DFT results

[r2SCAN+rVV10 shifted to the HSE06 gap] C₁₀H₈N₂O [P1̄]: refractive index at 589 nm (at 12° from a) = 1.53, refractive index at 589 nm (at 27° from b) = 1.94, refractive index at 589 nm (at 13° from c) = 2.38
[r2SCAN+U shifted to the HSE06 gap] SrCrF₅ [C2/c]: refractive index at 589 nm (along c) = 1.45, refractive index at 589 nm (along b) = 1.46, refractive index at 589 nm (perpendicular to the bc plane) = 1.48
[r2SCAN shifted to the HSE06 gap] NaC₂O₂ [P2₁/c]: refractive index at 589 nm (at 23° from a) = 1.54, refractive index at 589 nm (along b) = 1.92, refractive index at 589 nm (at 24° from c) = 1.98
[r2SCAN+rVV10 shifted to the HSE06 gap] C₁₄H₁₀S₅ [P1̄]: refractive index at 589 nm (at 32° from b) = 1.71, refractive index at 589 nm (at 35° from c) = 2.15, refractive index at 589 nm (at 24° from a) = 2.28
[r2SCAN+rVV10 shifted to the HSE06 gap] K₄CeY₃S₈ [R3̄m]: refractive index at 589 nm (across c) = 2.08, refractive index at 589 nm (along c) = 1.99
[r2SCAN+rVV10 shifted to the HSE06 gap] AgGaTe3 [C2/c]: refractive index at 589 nm (at 4° from a) = 2.31, refractive index at 589 nm (along b) = 3.15, refractive index at 589 nm (nearly perpendicular to the ab plane) = 3.96
[r2SCAN+rVV10 shifted to the HSE06 gap] SbICl₆ [P1̄]: refractive index at 589 nm (at 25° from b) = 1.87, refractive index at 589 nm (at 13° from a) = 2.08, refractive index at 589 nm (at 40° from c) = 2.50
[r2SCAN shifted to the HSE06 gap] BiPaSi₂O₈ [I4̄m2]: refractive index at 589 nm (across c) = 2.06, refractive index at 589 nm (along c) = 2.11
[r2SCAN shifted to the HSE06 gap] KAgZrS₃ [P2₁/m]: refractive index at 589 nm (at 22° from a) = 2.49, refractive index at 589 nm (along b) = 2.84, refractive index at 589 nm (at 41° from c) = 2.86
[r2SCAN+U shifted to the HSE06 gap] CrVCl4 [C2/c]: refractive index at 589 nm (nearly perpendicular to the ab plane) = 1.81, refractive index at 589 nm (at 4° from a) = 1.85, refractive index at 589 nm (along b) = 1.86
[r2SCAN+U shifted to the HSE06 gap] MgFe₂O₄ [Cmcm]: refractive index at 589 nm (along a) = 2.37, refractive index at 589 nm (along b) = 2.32, refractive index at 589 nm (along c) = 2.31 [expt.: MgFe2O4 (magnesioferrite, Fd-3m): refractive index 2.39 (at 589 nm); MgFe2O4 (spinel, Fd-3m): refractive index 2.34 (at 589 nm)]
[r2SCAN+U shifted to the HSE06 gap] AgFe₂Mo₃O₁₂ [P1̄]: refractive index at 589 nm (at 19° from c) = 2.11, refractive index at 589 nm (at 24° from b) = 2.24, refractive index at 589 nm (at 36° from a) = 2.28
[r2SCAN+rVV10 shifted to the HSE06 gap] FrLiCu2Cl4 [I222]: refractive index at 589 nm (along a) = 1.74, refractive index at 589 nm (along b) = 1.72, refractive index at 589 nm (along c) = 1.75
[r2SCAN shifted to the HSE06 gap] Cs₃Cd₂PaO₆ [P3̄m1]: refractive index at 589 nm (across c) = 1.92, refractive index at 589 nm (along c) = 1.87
[r2SCAN+rVV10 shifted to the HSE06 gap] Cs₂CePm₂Se₆ [C2/m]: refractive index at 589 nm (perpendicular to the ab plane) = 2.29, refractive index at 589 nm (along a) = 2.70, refractive index at 589 nm (along b) = 2.71
[r2SCAN shifted to the HSE06 gap] K₄BiSc₃O₈ [R3̄m]: refractive index at 589 nm (across c) = 2.08, refractive index at 589 nm (along c) = 1.95
[r2SCAN+rVV10 shifted to the HSE06 gap] RbAuThTe3 [Cmcm]: refractive index at 589 nm (along a) = 3.46, refractive index at 589 nm (along b) = 3.14, refractive index at 589 nm (along c) = 3.45
[r2SCAN shifted to the HSE06 gap] Cu₂U₃Se₇ [P6₃]: refractive index at 589 nm (across c) = 3.46, refractive index at 589 nm (along c) = 3.54
[r2SCAN+rVV10 shifted to the HSE06 gap] CsHoS₂ [R3̄m]: refractive index at 589 nm (across c) = 2.29, refractive index at 589 nm (along c) = 2.23
[r2SCAN+rVV10 shifted to the HSE06 gap] BaGeP₂ [I4̄2d]: refractive index at 589 nm (across c) = 3.80, refractive index at 589 nm (along c) = 3.45
[r2SCAN+U shifted to the HSE06 gap] Zn₂V₃O₈ [C2/m]: refractive index at 589 nm (at 12° from a) = 2.22, refractive index at 589 nm (along b) = 2.37, refractive index at 589 nm (at 25° from c) = 2.66
[r2SCAN+rVV10 shifted to the HSE06 gap] RbKPdCl4 [Pmmm]: refractive index at 589 nm (along a) = 1.60, refractive index at 589 nm (along b) = 1.83, refractive index at 589 nm (along c) = 1.81
[r2SCAN+rVV10 shifted to the HSE06 gap] KNa₂PuCl₆ [R3]: refractive index at 589 nm (across c) = 1.61, refractive index at 589 nm (along c) = 1.60
[r2SCAN shifted to the HSE06 gap] FrRb2SiF7 [P4/mbm]: refractive index at 589 nm (across c) = 1.47, refractive index at 589 nm (along c) = 1.48
[r2SCAN+rVV10 shifted to the HSE06 gap] Mg₃SnSe₄ [I4̄2m]: refractive index at 589 nm (across c) = 2.90, refractive index at 589 nm (along c) = 2.65
[r2SCAN shifted to the HSE06 gap] Rb₄SnO₄ [P1̄]: refractive index at 589 nm (at 35° from c) = 1.70, refractive index at 589 nm (at 14° from b) = 1.71, refractive index at 589 nm (at 39° from a) = 1.73
[r2SCAN+rVV10 shifted to the HSE06 gap] Sr₂NdPaS₆ [P2₁/c]: refractive index at 589 nm (at 7° from a) = 2.49, refractive index at 589 nm (nearly perpendicular to the ab plane) = 2.50, refractive index at 589 nm (along b) = 2.52
[r2SCAN shifted to the HSE06 gap] Ac(CN₂)Cl [P2₁/m]: refractive index at 589 nm (nearly perpendicular to the ab plane) = 1.89, refractive index at 589 nm (along b) = 1.90, refractive index at 589 nm (at 9° from a) = 2.32
[r2SCAN+rVV10 shifted to the HSE06 gap] C18H10Cl2N2O [P-1]: refractive index at 589 nm (at 38° from b) = 1.70, refractive index at 589 nm (at 25° from c) = 1.94, refractive index at 589 nm (at 33° from a) = 1.94
[r2SCAN shifted to the HSE06 gap + spin-orbit coupling] WMoTe₂Se₂ [P3m1]: refractive index at 589 nm (across c) = 4.61, refractive index at 589 nm (along c) = 3.66
[r2SCAN+rVV10 shifted to the HSE06 gap] K4HgBi2 [R-3m]: refractive index at 589 nm (across c) = 2.55, refractive index at 589 nm (along c) = 6.14
[r2SCAN+rVV10 shifted to the HSE06 gap] Si₂Te₂I [P1̄]: refractive index at 589 nm (at 56° from b) = 2.73, refractive index at 589 nm (at 17° from c) = 2.80, refractive index at 589 nm (at 29° from a) = 3.03